With AM05, we obtain for Hf2Zr2CN3 (P3m1) a density of states within about 0.2 eV of the Fermi level of 0.261 states/eV per atom.

Calculations on CoNiCl6 (P-31m) with DFT (LDA) yield a spin polarisation near the Fermi level of 90.55 % and a largest spin moment on one atom of 0.704 μB.